In the lab, GaAs (F-43m) shows a band gap of 1.4 eV (300 K). Calculations on GaAs (gallium arsenide) with HSEsol yield a calculated band gap of 1.19 eV.
With PBE, we obtain for ZrNb2C3 [P-3m1] a calculated band gap of 0.00 eV.